OsO3 in No. 221
functional: PET-OMAD-S (machine-learned potential)
isotropic shear modulus μ (Hill approximation): 130.9 GPa
Hill-averaged Young's modulus: 329.7 GPa
C11: 605.5 GPa
C12: 39.88 GPa
C44: 73.58 GPa
ν_VRH: 0.260